DFT results

Cd8Se7Te in Pm, monoclinic, neutral interstitial Se (Se_i), 32-atom cell | HSE | calculated widest gap near the Fermi level: 1.178 eV | calculated gap between filled and empty levels: 1.178 eV
(010)-oriented Au5CoIn4 surface in Cm, monoclinic, 8.8 Å film | r²SCAN | density of states within about 0.2 eV of the Fermi level: 0.363 states/eV per atom | spin polarisation near the Fermi level: -13.49 % | largest spin moment on one atom: 1.967 μB
AlMgPt2 in I4/mmm, tetragonal | vdW-DF3-opt2 | calculated band gap: 0.00 eV
Cu3O12Ru4 in Im-3, cubic, P dopant on an O site (PO), 1 in 24 | r²SCAN | substitution energy: 2.35 eV